First-principles data

Formula & Case & Theory & Remark & Result \\
\hline
neutral V atom interacting with a neutral Y atom in vacuum & lowest-energy state found, with respect to the isolated atoms & scalar-relativistic LDA & not checked against measurements & interaction energy (2 Å apart) -2.438 eV; interaction energy (2.2 Å apart) -2.673 eV \\
neutral Sn atom interacting with a neutral Hf atom in vacuum & lowest-energy state found, with respect to the isolated atoms & scalar-relativistic PBE0 & not checked against measurements & interaction energy (0.9 Å apart) 430.2 eV; interaction energy (1 Å apart) 271.9 eV \\
neutral C atom interacting with a neutral Sr atom in vacuum & lowest-energy state found, with respect to the isolated atoms & scalar-relativistic LDA & not checked against measurements & interaction energy (0.125 Å apart) 10654.3 eV; interaction energy (0.15 Å apart) 7681.0 eV; interaction energy (0.2 Å apart) 4451.0 eV; interaction energy (0.25 Å apart) 2879.2 eV; interaction energy (0.3 Å apart) 1953.3 eV; interaction energy (0.35 Å apart) 1344.9 eV \\
neutral Li atom interacting with a neutral Fe atom in vacuum & lowest-energy state found, with respect to the isolated atoms & scalar-relativistic MP2 & not checked against measurements & interaction energy (1.3 Å apart) 3.743 eV; interaction energy (1.4 Å apart) 2.424 eV; interaction energy (1.5 Å apart) 1.497 eV; interaction energy (1.6 Å apart) 0.844 eV; interaction energy (1.8 Å apart) 0.107 eV; interaction energy (2 Å apart) -0.248 eV \\